Calculations on the reaction O-[C8H11O2Si]* + Hf(NMe2)4 → O-Hf(NMe2)3* + [C8H11O2Si]NMe2 (Hf(NMe2)4 = tetrakis(dimethylamido)hafnium) at a full inhibitor layer of trimethoxy(phenyl)silane (bound by SiPh(OMe)3 + H* → SiC8H11O2* + CH4O; 2.1 per nm²), less one molecule per cell, on OH-terminated amorphous SiO2 (4.1 OH nm⁻²) (slab cell with a surface area of 1.45 nm²) with optB88-vdW//r²SCAN+rVV10 (remark: not checked against measurements; from a constrained structure, not a true saddle; one patch of a glass that a learned potential made; the reference layer relaxed to a lower form; the slab has a lower form) yield a transition-state energy (relative to the separated reactants) of -0.19 eV and an activation barrier (from the adsorbed state) of 1.16 eV.